| Formula | Space group | System | Functional | Mean distance to the nearest neighbour [Å] | Height between the outermost atoms [Å] | Lattice constant a [Å] |
|---|---|---|---|---|---|---|
| Bi2Te2S | R-3m | sheet, 1 layer | PBE+D3(BJ) | 3.006 | 7.070 | 4.218 |